Calculated properties

When rock-salt BaTe (Fm-3m) is calculated with HSE06, the theoretical widest gap near the Fermi level is 2.105 eV and the theoretical gap between filled and empty levels is 2.105 eV.
When VMo3S8 (Pm) is calculated with r2SCAN+D3(BJ), the theoretical band gap is 0.00 eV.
When ordered AlSb0.25As0.75 (P-43m) is calculated with r2SCAN, the hole mass (harmonic mean over directions) is 0.238 m_e, the shear modulus (Hill average) is 41.27 GPa, the Young's modulus (Hill average) is 103.5 GPa, the highest zone-centre vibration of the computed cell is 393.7 cm⁻¹ and the energy of mixing from AlSb and AlAs in the F-43m structure is 32.60 meV/atom.
We ran PBE on an AlILiP(11-20) slab (R3m) (6.3 Å film) (remark: doubtful: the cells may differ in a second way, such as a distortion that only some of them made, so their differences needn't come from the stated change) and found that its ionization potential is 4.79 eV.